Computed values

compound & case & functional & remark & C_Q (e²qQ/h) of ¹¹⁵In [MHz] \\
\hline
amorphous In2O3 & In atom (bonded to 5 O; to 6 O without the defect; 3.04 Å from the defect) at interstitial H (charge +1; as a hydroxyl; nearest metals In at 2.5 Å, In at 2.6 Å, In at 2.7 Å, In at 2.8 Å and In at 3.0 Å) & LAK on r2SCAN geometries & such values missed their lab check, which had only other elements; a learned potential made the glass & -125 \\
In-Zn-O in the amorphous phase (In:Zn at. ratio 5:1) & In atom (bonded to 6 O at 2.10 to 2.47 Å), quenched, defect-free, sample ID 7 & LAK on r2SCAN geometries & such values missed their lab check, which had only other elements; a learned potential made the glass & 160 \\